At the DFT-r2SCAN level, Zr2Ni on a Si(110) substrate shows an areal energy density of the interface of -1.14 J m⁻².
At the DFT-r2SCAN level, NiSi2(110)/Si(110), F interstitial at the interface (0.8×10¹⁴ per cm²) (remark: another sort of site lies lower; an idealized interface; this method failed its lab check) shows a segregation energy relative to bulk silicon of -0.61 eV, an impurity segregation energy (interface minus bulk NiSi2) of -1.74 eV and a ΔΦBn (doped − undoped) of -0.07 eV.
According to DFT-r2SCAN, VPd3 on an AlGaSb2(001) substrate has an areal energy density of the interface of -0.22 J m⁻².
At the DFT-r2SCAN level, ZrGa on a ZnO(000-1) substrate shows an areal energy density of the interface of -3.01 J m⁻².
According to r²SCAN with hybrid band edges, the 4H-SiC/a-Hf0.7B0.3O1.85 interface (remark: a learned potential made the glass) has a valence band offset (barrier for holes) of 2.457 eV.
At the r²SCAN with hybrid band edges level, the 4H-SiC/a-Ga0.6Si0.4O1.24N0.31 interface (remark: a learned potential made the glass) shows a valence band offset (barrier for holes) of 1.599 eV.
According to r²SCAN+rVV10, the BaZnO2(01-12)/Mg2NF(001) interface has an ideal work of separation (W_sep) of 1.26 J m⁻², a shortest film–substrate distance of 1.92 Å and an interfacial dipole of -0.08 eV.
At the r²SCAN+rVV10 level, the AlGaN2(100)/MoN(11-20) interface (remark: an idealized interface; this method failed its lab check) shows an inverse interfacial capacitance density at fixed ionic positions of 0.2 m²/F and an interface contribution to EOT (frozen ions) of 0.1 Å.
According to DFT-r2SCAN, crystalline Zr3ScC4 on amorphous Al2O3 (remark: a learned potential made the glass) has a work function of the separated electrode of 4.436 eV and a rigid work of separation of 3.872 J m⁻².
According to r²SCAN+rVV10, the MoGe2(100)/InGaO3(0001) interface has a shortest film–substrate distance of 1.91 Å and an interfacial dipole of 0.74 eV.
At the r²SCAN with HSE06 band edges level, Mg2Y on an AlN(0001) substrate (remark: this method failed its lab check) shows an n-type Schottky barrier height of 2.93 eV and a p-type Schottky barrier height of 2.67 eV.
According to r²SCAN+rVV10, the AgMg(110)/SiC(110) (zinc blende type) interface has an interfacial distance of 1.97 Å.
In experiments on the interface of ZnTe with CdSe, the valence band offset is 0.7 eV (ZnTe's edge is the higher, derived from conduction offset and gaps). At the DFT-HSE06 level, F-43m CdSe(110) on F-43m ZnTe(110) shows a valence band lineup (CdSe measured from ZnTe) of -0.89 eV.
According to r²SCAN with HSE06 band edges, Sc3In on a ZnO(0001) substrate (remark: this method failed its lab check) has an n-type Schottky barrier height of -1.03 eV and a p-type Schottky barrier height of 3.53 eV.
At the r²SCAN with HSE06 band edges level, C49-TiSi2 on a Si(111) substrate, with Te segregation (remark: this method failed its lab check) shows an n-type Schottky barrier height of 0.36 eV and a p-type Schottky barrier height of 0.76 eV.
At the DFT-r2SCAN level, Zr6FeAl2 on GaN(0001) shows an areal energy density of the interface of -0.61 J m⁻².
At the r²SCAN+rVV10 level, Pt3Sn(111) on LiTaO3(11−20) (lithium niobate structure) shows an interfacial distance of 1.98 Å.
According to r²SCAN+rVV10, the Nb2Se(100)/SiC2N4(110) interface has a shortest film–substrate distance of 2.06 Å and an interfacial dipole of 0.01 eV.
According to r²SCAN+rVV10, the PaAs(100)/SrBi2Ta2O9(100) interface (remark: this method failed a lab check: work of separation) has an ideal work of separation (W_sep) of 2.64 J m⁻².
At the r²SCAN with HSE06 band edges level, NbGe2 on a c-BN(110) substrate (remark: this method failed its lab check) shows an n-type Schottky barrier height of 2.47 eV and a p-type Schottky barrier height of 3.31 eV.
At the dielectric-dependent PBE0 level, the GaN/a-Dy0.6Hf0.4O1.46N0.16 interface (remark: a learned potential made the glass; 4f levels left out) shows a calculated band gap of the dielectric of 5.010 eV.
According to r²SCAN+rVV10, the Ru(0001)/NbSi2(0001) interface has an ideal work of separation (W_sep) of 5.53 J m⁻², a shortest film–substrate distance of 2.48 Å and a ΔΦ (Ru relative to NbSi2) of 0.96 eV.
According to r²SCAN+rVV10, the SrF2(111)/hexagonal Co(0001) interface (remark: this method missed its lab check) has a film material's bulk static relative permittivity normal to the interface of 6.49 and a bulk ε∞,zz of the film material (z along the film normal) of 2.18.
At the r²SCAN+rVV10 level, the TaIr3(111)/PrPt2(111) interface shows an ideal work of separation (W_sep) of 3.95 J m⁻², a shortest film–substrate distance of 2.72 Å and a ΔΦ (TaIr3 relative to PrPt2) of 1.45 eV.